Calculations on Gd2Nb2PO7 (P1) (two dopants in close proximity) with DFT-r2SCAN (remark: doubtful: it includes the strain energy of another functional's geometry) yield an interaction energy of the pair (negative for attraction) of -3.679 eV.

With DFT (LDA), we obtain for La4Ni3CO7 (C2) (intermediate pair) (remark: doubtful: it includes the strain energy of another functional's geometry) an interaction energy of the pair (negative for attraction) of -0.315 eV.

With DFT-HSE06, we obtain for MgAg5Bi2Se8 (P-42m) (intermediate pair) (remark: doubtful: it includes the strain energy of another functional's geometry) an interaction energy of the pair (negative for attraction) of -0.064 eV.

Calculations on PtAu5Zn2 (R-3m) (large pair separation) with DFT-PBEsol (remark: doubtful) yield an interaction energy of the pair (negative for attraction) of -0.179 eV.

Calculations on Sc3Hf9Al22Ga2 (P1) (large pair separation) with SevenNet-l3i5 (machine-learned potential) (remark: doubtful: the cells may differ in a second way, such as a distortion that only some of them made, so their differences needn't come from the stated change) yield an interaction energy of the pair (negative for attraction) of -0.050 eV.

Calculations on Co8Ga7Ni (Fd-3m) (far pair) with r2SCAN+rVV10 (remark: doubtful: it includes the strain energy of another functional's geometry) yield an interaction energy of the pair (negative for attraction) of -0.531 eV.

Calculations on In7Al28As12S2Sb21 (P1) (intermediate pair) with DFT-HSE06 (remark: doubtful: it includes the strain energy of another functional's geometry) yield an interaction energy of the pair (negative for attraction) of 0.019 eV.

With TM, we obtain for Bi3Sb3O3AsS5 (Cm) (two dopants in close proximity) (remark: doubtful: it includes the strain energy of another functional's geometry) an interaction energy of the pair (negative for attraction) of -0.092 eV.

Calculations on Ni2B2ClF9 (P1) (intermediate pair) with vdW-DF-cx (remark: not the ground state; doubtful: it includes the strain energy of another functional's geometry) yield an interaction energy of the pair (negative for attraction) of -0.204 eV.

With HISS, we obtain for Cd4Zn3SeS6 (C2) (middle pair) (remark: doubtful: it includes the strain energy of another functional's geometry) an interaction energy of the pair (negative for attraction) of 0.005 eV.

With SevenNet-0 (machine-learned potential), we obtain for Si15Cl (R-3m) (close pair) (remark: doubtful) an interaction energy of the pair (negative for attraction) of -1.329 eV.

Calculations on W9Sn2Pt16 (C2) (large pair separation) with PET-OMAD-S (machine-learned potential) yield an interaction energy of the pair (negative for attraction) of 0.120 eV.

With DFT-HSE06, we obtain for Ba5SrZn6Ga2 (P1) (two dopants in close proximity) (remark: doubtful: it includes the strain energy of another functional's geometry) an interaction energy of the pair (negative for attraction) of 0.041 eV.

With r2SCAN+SOC, we obtain for In2Ga5GeP2Sb6 (P1) (far pair) (remark: doubtful: it includes the strain energy of another functional's geometry) an interaction energy of the pair (negative for attraction) of -0.114 eV.

Calculations on NaSc7C6 (P21) (far pair) with DFT-r2SCAN (remark: doubtful: it includes the strain energy of another functional's geometry) yield an interaction energy of the pair (negative for attraction) of 0.570 eV.

With r2SCAN+rVV10, we obtain for Hf2Ti7MnNb2N12 (I4mm) (intermediate pair) (remark: doubtful: it includes the strain energy of another functional's geometry) an interaction energy of the pair (negative for attraction) of -0.046 eV.